Calculated properties

According to PBEsol, TiGeO$_{4}$ (Pmn2$_{1}$) has an average electron effective mass of 0.65 mₑ.